At the ωB97M-V//r2SCAN+rVV10 level, the reaction O-H* + SiHCl3 → O-SiHCl2* + HCl on dried amorphous SiO2, with strained, exposed Si and 1.4 free OH per nm² (1.45 nm² cell) (remark: r2SCAN+rVV10 missed its lab check on barriers; a higher saddle may lie on the way; one patch of a glass that a learned potential made; the slab has a lower form) shows an activation barrier from the adsorbed state of 0.96 eV and a saddle-point energy relative to the isolated reactants of 0.33 eV.